Calculated properties

Calculations on an In atom (bonded to 6 O at 2.10 to 2.43 Å) (the lower in coupling of 2 such) in InGaZnO4 in the amorphous phase (defect-free, melt-quenched sample 6) with r²SCAN (remark: such values missed their lab check, which had only other elements; a learned potential made the glass) yield a quadrupole coupling C_Q of ¹¹⁵In of -167 MHz and a field-gradient asymmetry η of 0.79.